At the SOGGA level, the (100) surface of TaNi7As2 (space group I4/mmm) (3.7 Å film) (remark: doubtful: it includes the strain energy of another functional's geometry) shows a surface energy γ of 2.01 J/m².

At the r2SCAN meta-GGA level, Pb substituting for Ga (next to 3 Cu and 3 Ni) in Zr2Ni3CuGa2 (space group P3m1) (1 in 8) shows a length of lattice vector a of 4.132 angstrom, a c-axis length of 8.040 angstrom, an average of the 6 shortest interatomic distances from the doping site of 2.598 angstrom and a change in average atomic volume of 1.935 %.

According to r2SCAN+D3(BJ)-ATM, tungsten replacing silver in cubic silver tetracyanoborate (space group P-43m, cubic) (1 in 4) has a computed widest DOS gap near the Fermi level E_F of 1.570 eV and a computed gap between the highest occupied and lowest unoccupied levels of 0.000 eV.

According to rev-vdW-DF2, triclinic Ta2Ga2O2BrCl7 (space group P1, triclinic) (remark: doubtful) has an electron effective mass m* of 1.02 mₑ.